DFT results

## atomic Ni adsorbed on Ni/Si-terminated NiSi(010) (axes b < a < c)
rev-vdW-DF2 results
minimum adsorbate–surface Ni–Si distance: 2.17 Å
shortest bond between an Ni atom of the adsorbate and an Ni atom of the surface: 2.37 Å

## freestanding (111) film of orthorhombic TiO2 (brookite, space group Pbca) with a thickness of 4 cation layers, hkl in the 9.2 × 5.4 × 5.1 Å cell setting, 4 HF/74 Å² adsorbed on each face
r2SCAN+rVV10 results
remark: not checked against measurements; sensitive to the arrangement of H; the k-mesh can miss a band edge
ionization energy averaged over both surfaces: 8.21 eV
electron affinity averaged over both surfaces: 5.31 eV
calculated bandgap (counting any surface states): 2.90 eV